Calculated properties

crystal & symmetry & case & method & remark & result \\
\hline
ordered InTe$_{0.25}$Se$_{0.5}$S$_{0.25}$ & Pm & - & DD-RSH-CAM & - & calculated largest energy gap near the Fermi level 1.215 eV; calculated HOMO-LUMO gap 1.215 eV \\
Sr$_{4}$Pd$_{3}$Au$_{5}$Sn$_{2}$Ge$_{6}$ & Fmm2 & - & DFT (PBEsol) & - & atomic volume 21.2 Å³/atom \\
Y$_{2}$RuFe$_{3}$ (10$\bar{1}$0) & P6$_{3}$/mmc & 13.1 Å thick layer & DFT (PBEsol) & - & electronic DOS in a window of about ±0.2 eV centered on the Fermi energy 1.090 states/eV per atom; spin polarization around the Fermi energy -16.81 %; maximum spin magnetic moment on a single atom 2.070 Bohr magnetons \\
cristobalite-like GeSe2 & I-42d & Rh substituting for Ge, 1 in 10 & DFT-LDA & doubtful & net magnetic moment of the simulation cell (spin only) 0.000 Bohr magnetons; maximum spin magnetic moment on a single atom 0.000 Bohr magnetons \\